Computed values

DD-PBE0 on HSE06 geometries predicts that the W_Hf–H_i pair in ordered Hf0.5Zr0.5O2 in Pc (polar orthorhombic phase, Hf and Zr in alternate (001) planes, charge 0, spin 1/2, about C1 symmetry, nucleus: O with 1 W at 2.05 Å, 1 H at 2.06 Å, 1 Hf at 2.09 Å and 1 Zr at 2.21 Å, 2.05 Å from the atom with the most spin) has an isotropic ¹⁷O hyperfine coupling a of 2.95 MHz, an axial ¹⁷O hyperfine coupling b (A∥ = a + 2b) of -6.36 MHz, a quadrupole coupling eQVzz/h of ¹⁷O of -3.31 MHz and a net spin on the atom (in its Voronoi cell) of 0.044 electrons.

PBEsol on HSE06 geometries gives the Ge_Y–N_O pair in cubic yttrium(III) oxide (charge +1, spin 1/2, on the Y site with 6 O at a mean 2.28 Å, about C1 symmetry, nucleus: O with 4 Y at 2.22 to 2.36 Å, 3.16 Å from the atom with the most spin) an isotropic ¹⁷O hyperfine coupling a of -4.91 MHz, an axial ¹⁷O hyperfine coupling b (A∥ = a + 2b) of -4.21 MHz, a quadrupole coupling eQVzz/h of ¹⁷O of 0.92 MHz and a net spin on the atom (in its Voronoi cell) of 0.027 electrons.

r2SCAN on HSE06 geometries gives Mn on Zr's site in monoclinic ZrO2 in P21/c (charge +2, spin 1/2, about C1 symmetry, nucleus: O with 1 Mn at 2.00 Å and 2 Zr at 2.33 to 2.50 Å, 2.0 Å from the atom with the most spin) (remark: the ground state is unsure; may be spin-contaminated; in a test radical the isotropic part was over 25% off the all-electron value) an isotropic ¹⁷O hyperfine coupling a of 105 MHz and an axial ¹⁷O hyperfine coupling b (A∥ = a + 2b) of 115 MHz.

PBEsol on HSE06 geometries predicts that the Ti_Hf–v_O pair in hafnon (hafnium orthosilicate) (charge -1, spin 1/2, about Cs symmetry, nucleus: O with 1 Si at 1.62 Å, 1 Hf at 2.09 Å and 1 Ti at 2.24 Å, 2.24 Å from the atom with the most spin, mean of 2 alike) has an isotropic ¹⁷O hyperfine coupling a of 1.65 MHz, an axial ¹⁷O hyperfine coupling b (A∥ = a + 2b) of -0.82 MHz, a quadrupole coupling eQVzz/h of ¹⁷O of -2.44 MHz and a net spin on the atom (in its Voronoi cell) of 0.002 electrons.

HSE gives the Sn_Si–Sn_Si pair in α-quartz silicon dioxide in P3221 (charge -1, spin 1/2, about C1 symmetry, nucleus: O with 2 Sn at 1.97 to 2.03 Å, with the most spin) (remark: a lower, rearranged state exists) an isotropic ¹⁷O hyperfine coupling a of -106 MHz, an axial ¹⁷O hyperfine coupling b (A∥ = a + 2b) of -60.8 MHz, a quadrupole coupling eQVzz/h of ¹⁷O of 6.12 MHz, a field-gradient asymmetry η of 0.26, a net spin on the atom (in its Voronoi cell) of 0.350 electrons and a net s spin on the atom (in its PAW sphere) of 0.014 electrons.

PBEsol on HSE06 geometries gives the N_O–N_O pair in magnesia (MgO) in Fm-3m (charge +1, spin 1/2, about D2h symmetry, nucleus: O with 6 Mg at 2.06 to 2.15 Å, 3.35 Å from the atom with the most spin, mean of 8 alike) (remark: this charge is never the stable one) an isotropic ¹⁷O hyperfine coupling a of -0.71 MHz, an axial ¹⁷O hyperfine coupling b (A∥ = a + 2b) of -0.62 MHz, a quadrupole coupling eQVzz/h of ¹⁷O of -0.68 MHz and a net spin on the atom (in its Voronoi cell) of 0.003 electrons.

PBEsol on HSE06 geometries gives Rh on Al's site in α-Al2O3 in R-3c (charge -1, spin 1/2, about C1 symmetry, nucleus: O with 3 Al at 1.82 to 1.99 Å and 1 Rh at 2.07 Å, 2.07 Å from the atom with the most spin) an isotropic ¹⁷O hyperfine coupling a of -15.4 MHz, an axial ¹⁷O hyperfine coupling b (A∥ = a + 2b) of -2.82 MHz, a quadrupole coupling eQVzz/h of ¹⁷O of 2.69 MHz and a net spin on the atom (in its Voronoi cell) of 0.013 electrons.

PBEsol on HSE06 geometries predicts that the F_O–Mg_Hf pair in hafnium dioxide (HfO2) in Pca21 (charge 0, spin 1/2, on the O site with 3 Hf at a mean 2.10 Å, about C1 symmetry, nucleus: O with 3 Hf at 2.05 to 2.14 Å, 2.76 Å from the atom with the most spin) (remark: this charge is never the stable one; the electron may be partly the host's own) has an isotropic ¹⁷O hyperfine coupling a of -3.94 MHz, an axial ¹⁷O hyperfine coupling b (A∥ = a + 2b) of -4.64 MHz, a quadrupole coupling eQVzz/h of ¹⁷O of 2.01 MHz and a net spin on the atom (in its Voronoi cell) of 0.027 electrons.

PBEsol on HSE06 geometries gives Li on Ga's site next to a vacancy of O in beta-Ga2O3 in C2/m (charge -1, spin 1/2, on the O site with 3 Ga at a mean 1.91 Å and the Ga site with 6 O at a mean 2.00 Å, about C1 symmetry, nucleus: O with 4 Ga at 1.90 to 2.06 Å, 1.9 Å from the atom with the most spin) (remark: this charge is never the stable one) an isotropic ¹⁷O hyperfine coupling a of -38.2 MHz, an axial ¹⁷O hyperfine coupling b (A∥ = a + 2b) of -8.09 MHz, a quadrupole coupling eQVzz/h of ¹⁷O of -2.23 MHz and a net spin on the atom (in its Voronoi cell) of 0.051 electrons.

HSE gives the point defect Ir_Ti in rutile titania (charge +2, spin 3/2, about D2h symmetry, nucleus: O with 3 Ti at 1.95 to 1.97 Å, 3.54 Å from the atom with the most spin, mean of 4 alike) an isotropic ¹⁷O hyperfine coupling a of -0.75 MHz, an axial ¹⁷O hyperfine coupling b (A∥ = a + 2b) of 0.38 MHz, a quadrupole coupling eQVzz/h of ¹⁷O of 1.81 MHz, a field-gradient asymmetry η of 0.77, a net spin on the atom (in its Voronoi cell) of 0.010 electrons and a net p spin on the atom (in its PAW sphere) of 0.009 electrons.

r2SCAN on HSE06 geometries predicts that the Ge_La–N_O pair in hexagonal lanthanum(III) oxide (charge +3, spin 1/2, on the O site with 4 La at a mean 2.39 Å, about C1 symmetry, nucleus: O with 5 La at 2.42 to 2.99 Å, 3.08 Å from the atom with the most spin) (remark: in a test radical the isotropic part was over 25% off the all-electron value) has an isotropic ¹⁷O hyperfine coupling a of -8.89 MHz and an axial ¹⁷O hyperfine coupling b (A∥ = a + 2b) of -6.07 MHz.

HSE gives Tc on Ge's site in rutile GeO2 in P42/mnm (charge +2, spin 1/2, about D2h symmetry, nucleus: O with 1 Tc at 1.88 Å and 2 Ge at 1.96 Å, 1.88 Å from the atom with the most spin, mean of 2 alike) an isotropic ¹⁷O hyperfine coupling a of 1.78 MHz, an axial ¹⁷O hyperfine coupling b (A∥ = a + 2b) of 1.80 MHz, a quadrupole coupling eQVzz/h of ¹⁷O of 3.87 MHz, a field-gradient asymmetry η of 0.19, a net spin on the atom (in its Voronoi cell) of -0.011 electrons and a net p spin on the atom (in its PAW sphere) of -0.016 electrons.